{"formula": "In2Se3", "sg": "Imm2", "xc": "r2SCAN + spin-orbit coupling", "valence spin splitting [meV]": 0.00, "conduction spin splitting [meV]": 0.00, "conduction spin splitting coefficient α [eV Å]": 0.09}
{"formula": "Bi₅O₉Sr", "sg": "P1", "xc": "r2SCAN+rVV10", "electron mass within layers [m_e]": 8.4, "electron density of states mass [m_e]": 13, "effective density of conduction states at 300 K [per cm³]": 1.2e+21, "distance to the next conduction band of its spin [eV]": 1.42, "hole mass [m_e]": 6.4, "hole mass within layers [m_e]": 4.8}
{"formula": "Hf₃IrNi₂", "sg": "Cmmm", "xc": "r2SCAN", "resistivity times mean free path along worst axis [×10⁻¹⁶ Ω m²]": 22.5}
{"formula": "Br₁₄In₃Tl₆", "sg": "P3", "xc": "r2SCAN+rVV10", "electrons per atom (filled shells, Tl 6s)": 2.0, "band centre from the valence band top (filled shells, Tl 6s) [eV]": -4.93, "electrons per atom (filled shells, Tl 6p)": 0.8, "electrons per atom (filled shells, In 5s)": 1.1, "band centre from the valence band top (filled shells, In 5s) [eV]": -6.45, "electrons per atom (filled shells, In 5p)": 1.4}
{"formula": "FO₃STl", "sg": "Pnma", "xc": "r2SCAN", "energy above hull [meV/atom]": 0.0, "cohesive energy [eV/atom]": 3.98, "density [g/cm³]": 5.18, "formation energy with spin-orbit coupling [eV/atom]": -1.540}
{"formula": "Cu₂Mo₃O₁₂Rb₂", "sg": "C2/c", "xc": "r2SCAN+U", "mean Bader charge (Rb) [e]": 0.91, "mean Bader charge (Cu) [e]": 1.30, "mean Bader charge (Mo) [e]": 2.74, "mean Bader charge (O) [e]": -1.05}
{"formula": "Rh2GaSi", "sg": "P4/mmm", "xc": "r2SCAN", "states at the Fermi level per eV per atom of its element (Rh 4d)": 0.36, "states at the Fermi level per eV per atom of its element (Ga 4s)": 0.065, "states at the Fermi level per eV per atom of its element (Ga 4p)": 0.14, "states at the Fermi level per eV per atom of its element (Si 3p)": 0.17}
{"formula": "Fe6GaGe", "sg": "P4/mmm", "xc": "r2SCAN", "volume [Å³/atom]": 12.1}
{"formula": "Li₂MnN₂", "sg": "P3̄m1", "xc": "r2SCAN", "mean Bader charge (Li) [e]": 0.85, "mean Bader charge (Mn) [e]": 1.64, "mean Bader charge (N) [e]": -1.67}
{"formula": "Na₂PPd", "sg": "Cmcm", "xc": "r2SCAN", "mean Bader charge (Na) [e]": 0.81, "mean Bader charge (Pd) [e]": -0.53, "mean Bader charge (P) [e]": -1.09}
{"formula": "CaGa₂IrRh", "sg": "I4̄m2", "xc": "r2SCAN", "plasma frequency [eV]": 2.90, "rms Fermi velocity [×10⁵ m/s]": 5.24, "resistivity times mean free path [×10⁻¹⁶ Ω m²]": 31.8, "lowest plasma frequency [eV]": 2.13, "highest plasma frequency [eV]": 3.21, "resistivity times mean free path along best axis [×10⁻¹⁶ Ω m²]": 26.7}
{"formula": "Ag₃Ba₂O₆Sr", "sg": "P4/mmm", "xc": "r2SCAN", "permittivity at 633 nm (ε1)": 0.90, "permittivity at 633 nm (ε2)": 1.8}
{"formula": "CrLaN₄Zr₂", "sg": "Cmcm", "xc": "r2SCAN", "largest spin moment within a sphere [μB]": 1.92}
{"formula": "C₁₄H₂₆Cl₈Cu₂N₄O₂", "sg": "P1̄", "xc": "r2SCAN+rVV10", "field gradient Vzz (Cu) [×10²¹ V/m²]": 18.4, "field gradient's asymmetry (Cu)": 0.47, "quadrupole coupling size (Cu) [MHz]": 98.1, "highest NQR line (Cu) [MHz]": 50.8, "field gradient Vzz (O) [×10²¹ V/m²]": -12.0, "field gradient's asymmetry (O)": 0.68}
{"formula": "Mg₂Na₃NpO₆", "sg": "C2/m", "xc": "r2SCAN+U", "sizes of spin moments (with spin-orbit coupling, Np) [μB]": 1.71, "net spin moment (with spin-orbit coupling) [μB per formula unit]": 1.88}
{"formula": "C₃MnY₃", "sg": "Cmcm", "xc": "r2SCAN", "formation energy [eV/atom]": -0.41}